| Formula | System | Method | Remark | Result |
|---|---|---|---|---|
| aqueous [Pd(C2H3O2)(H2O)3]⁺ | square planar, singlet, ligand bound by 1 carboxyl O; ligand, in any protonation state: acetate | B3LYP-D4/C-PCM with no outer waters | - | bond length from Pd to the ligand's carboxyl O 1.993 Å; shortest bond length from Pd to water 2.030 Å; longest bond length from Pd to water 2.073 Å |
| Pd(C$_{2}$H$_{4}$NO$_{2}$)(H$_{2}$O)$_{2}$⁺ (aq) | square planar, singlet, ligand bound by 1 amine N and 1 carboxyl O; ligand, in any protonation state: glycinate | B3LYP-D4/C-PCM with no outer waters | a structure keeps a stray imaginary mode | bond length from Pd to the ligand's carboxyl O 1.984 Å; bond length from Pd to the ligand's amine N 2.014 Å; shortest bond length from Pd to water 2.084 Å; longest bond length from Pd to water 2.094 Å |